{"formula": "one K atom on a free-standing octahedral (1T) ZrS2 monolayer missing one S atom from the upper face and a nearest S atom from the lower face", "xc": "rev-vdW-DF2 on r²SCAN+rVV10 geometries", "remark": "the same calculation in r2SCAN+rVV10 missed its lab check; includes a lasting relaxation of the sheet; the empty opening is metastable", "maximum binding energy over all sites, relative to the free atom (positive = bound) [eV]": 2.84, "transition-state energy for penetration relative to the free atom [eV]": -0.44, "lowest-energy-site energy with respect to an adatom on the pristine monolayer [eV]": -0.01, "energy of the penetration transition state referenced to the adatom on the pristine sheet [eV]": 2.39}
{"formula": "one Pd atom on freestanding graphene with a single C vacancy surrounded by 3 substitutional N atoms in place of its rim atoms", "xc": "HSE06+rVV10 on r²SCAN+rVV10 geometries", "remark": "the same calculation in r2SCAN+rVV10 missed its lab check", "maximum binding energy over all sites, relative to the free atom (positive = bound) [eV]": 2.59, "transition-state energy for penetration relative to the free atom [eV]": 0.48, "lowest-energy-site energy with respect to an adatom on the pristine monolayer [eV]": -1.40, "energy of the penetration transition state referenced to the adatom on the pristine sheet [eV]": 1.67}